compound, space group, functional, bulk modulus [GPa]
monoclinic C4H4N4Cl2, P21/c, r2SCAN+rVV10, 16